Computed values

the aqueous cleavage of the Si-N bond of SiF3-NHSi(NH2)3 (a cluster model of silicon nitride) by HF, 3 further explicit waters, etchant at 1 mol/L, associative path / ωB97M-V/SMD//B3LYP-D4 (remark: this method missed its lab check; the change with temperature is unreliable; another path, with a much lower barrier, may be taken instead; ωB97M-V's Si-N barriers are far below those from measured etch rates) / free energy of activation ΔG_act (80 °C, max. rise from reactants or any prior minimum) 51.6 kJ mol⁻¹ / per-bond log10 TST rate (rate in s⁻¹) for 1 M etchant at T = 80 °C 5.2
otherwise bare GaN(10-10), reaction C2H5* + H* → C2H6(g) (recombinative desorption) at two top atoms that face each other across a trough (Ga-C2H5 and N-H), in-plane supercell area 1.32 nm² / HSE06-D3(BJ)//r2SCAN+rVV10 (remark: not checked against measurements) / overall reaction energy, products separated 1.19 eV / reaction energy to the adsorbed products, before desorption 0.74 eV / E_des of the gaseous product 0.44 eV
substitutional Al on an Ga site near the amorphous Al2O3/amorphous InGaZnO4 interface, within non-crystalline InGaZnO4, 2.2 Å from interface no. 1 / r2SCAN (remark: one site in one model; a metastable level in HSE06; includes a wider rearrangement of the stack; involves a charge at which the stack's own anions bond to each other; the same calculation in HSE06 missed its lab check) / +2/+1 trap level above the valence band edge of amorphous InGaZnO4 0.86 eV
OsAl (Pm-3m), vacancy-mediated manganese diffusion, substitutional on the Os site, paired with V_Os / r2SCAN / QTAIM charge of Mn in the ground-state configuration 0.16 e / local magnetic moment on Mn in the most stable configuration 3.44 μB / defect-induced volume change upon relaxation, lowest-energy state 0.5 Å3 / shortest Mn–Al interatomic distance in the most stable configuration 2.62 Å / shortest Mn–Os interatomic distance in the most stable configuration 2.86 Å
a single Zn adatom on monolayer WS2 / transition-state theory on HSE06//r2SCAN+rVV10 with r2SCAN+rVV10's prefactor (remark: the same calculation in r2SCAN+rVV10 missed its lab check on barriers; only a scale, as the barrier is under 3 kT) / surface-diffusion hop rate per path, lowest-barrier direction, 25 °C 5.7e+11 s⁻¹ / surface-diffusion hop rate per path, lowest-barrier direction, 100 °C 5.8e+11 s⁻¹ / surface-diffusion hop rate per path, lowest-barrier direction, 250 °C 5.9e+11 s⁻¹ / surface-diffusion hop rate per path, lowest-barrier direction, 400 °C 6e+11 s⁻¹
single Os atom adsorbed on graphene / transition-state theory on PBEsol (remark: the same calculation in r2SCAN+rVV10 missed its lab check on barriers; the prefactor is assumed, and may be tenfold off) / surface-diffusion hop rate per path, lowest-barrier direction, 25 °C 57 s⁻¹ / surface-diffusion hop rate per path, lowest-barrier direction, 100 °C 12000 s⁻¹ / surface-diffusion hop rate per path, lowest-barrier direction, 250 °C 5.6e+06 s⁻¹ / surface-diffusion hop rate per path, lowest-barrier direction, 400 °C 1.8e+08 s⁻¹
a-SiOₓ with x = 1.75 and one extra La atom, net charge +1, mean of per-cell minimum-energy sites / r2SCAN (remark: the glass is a bond-switching model) / total magnetisation 0.0 μB
Ga-Zn-O in the amorphous phase (Ga:Zn at. ratio 2:1), O atom (bonded to 3 Ga; 3.15 Å from the defect) at interstitial H (charge -1; as H on metal; nearest metals Ga at 1.5 Å, Zn at 2.2 Å, Ga at 2.7 Å, Ga at 3.2 Å and Zn at 3.7 Å) / r2SCAN (remark: such values missed their lab check; a learned potential made the glass; usually not the lowest form at this charge) / ¹⁷O QCC (C_Q) 5.91 MHz / EFG tensor asymmetry 0.11